Calculated properties

| Compound | Symmetry | Method | Result |
|---|---|---|---|
| trigonal NaMgSbCl₆ | P3̄1c, #163 | r2SCAN+rVV10 | electron mass (in the ab plane) 1.1 m_e; electron mass (along c) 10 m_e |
| tetragonal Co₂RhSi₂ | P4/mbm, #127 | r2SCAN | mean Bader basin volume (Co) 10.8 Å³; mean Bader basin volume (Rh) 15.0 Å³; mean Bader basin volume (Si) 10.0 Å³ |
| tetragonal Cd₃BeTe₄ | I4̄2m, #121 | r2SCAN+rVV10 | volume 31.0 Å³ per atom |
| Pu3Co | Cmcm | r2SCAN | nearest neighbours (Pu–Co) 2.71 Å |
| monoclinic MnSnGeO₅ | C2/c, #15 | r2SCAN+U | formation energy -1.94 eV per atom |
| KNa2AuO2 | Pnnm | r2SCAN with spin–orbit coupling | valence spin splitting 0.00 meV; valence spin splitting coefficient α 0.00 eV Å; conduction spin splitting 0.00 meV; conduction spin splitting coefficient α 0.00 eV Å |
| triclinic C₁₄H₃₆Cd₂Cl₈N₆ | P1̄, #2 | r2SCAN+rVV10 | mean Bader charge (N) -1.09 e; mean Bader charge (H) 0.16 e; mean Bader charge (Cd) 1.14 e; mean Bader charge (C) 0.30 e; mean Bader charge (Cl) -0.69 e |
| Ti2FeGa3 | P63/mmc | r2SCAN | mean Bader basin volume (Ti) 12.1 Å³; mean Bader basin volume (Fe) 14.9 Å³; mean Bader basin volume (Ga) 16.2 Å³ |
| NaAg2IrCl6 | R-3 | r2SCAN | electron effective mass 2.80 electron masses |
| C14H9Cl2NO | P21 | r2SCAN+rVV10 | mean Bader basin volume (C) 10.1 Å³; mean Bader basin volume (H) 6.4 Å³; mean Bader basin volume (O) 18.2 Å³; mean Bader basin volume (N) 10.8 Å³; mean Bader basin volume (Cl) 29.9 Å³ |
| monoclinic CeUO₅ | C2/c, #15 | r2SCAN shifted to the HSE06 gap | onset of direct absorption at 1 per μm 3.61 eV; theoretical onset above band gap 0.45 eV; onset of direct absorption at 10 per μm 3.82 eV; direct absorption at 589 nm 0.00 per μm; efficiency of an ideal solar cell 0.5 μm thick by direct absorption 0.9 % |
| hexagonal ScZrP | P6̄2m, #189 | r2SCAN | formation energy -1.19 eV per atom |